Calculated properties

Pb substituting for Al at the Σ7 (321)[-111] symmetric tilt grain boundary in fcc Al, one Pb atom per 0.30 nm² of boundary, pulled along its normal at 0 K with the lateral lattice held, 52-site bicrystal 4.9 Å across at its narrowest with boundaries 14 Å apart / RPBE (remark: not checked against measurements; the boundary with Pb rearranged before its highest stress) / ideal tensile strength change vs. pristine GB: -30.7 %
Te substituting for Cu at the Σ9 (221)[1-10] symmetric tilt grain boundary in fcc Cu, one Te atom per 0.39 nm² of boundary, pulled along its normal at 0 K with the lateral lattice held, 80-site bicrystal 5.1 Å across at its narrowest with boundaries 12 Å apart / DFT (r2SCAN) (remark: not checked against measurements; less sure, as a step didn't converge; the boundary with Te gave way in part first, so it may depend much on the loading steps) / ideal tensile strength change vs. pristine GB: -32.1 %
interstitial B at the Σ5 (210)[001] symmetric tilt grain boundary in CsCl-type NiAl, one B atom per 0.37 nm² of boundary, pulled along its normal at 0 K with the lateral lattice held, 88-site bicrystal 5.7 Å across at its narrowest with boundaries 14 Å apart / RPBE (remark: not checked against measurements; too small to tell from the scatter between runs) / ideal tensile strength change vs. pristine GB: 0.5 %
interstitial O at the (11-21)[1-100] symmetric tilt grain boundary in hcp Ti, one O atom per 0.25 nm² of boundary, pulled along its normal at 0 K with the lateral lattice held, 36-site bicrystal 5.1 Å across at its narrowest with boundaries 13 Å apart / RPBE (remark: not checked against measurements; a lower structure of the boundary may exist; the cell's two boundaries interact; the boundary hardly binds this guest, so it's unlikely to reach this coverage; the boundary with O gave way in part first, so it may depend much on the loading steps; too small to tell from the scatter between runs) / ideal tensile strength change vs. pristine GB: -4.0 %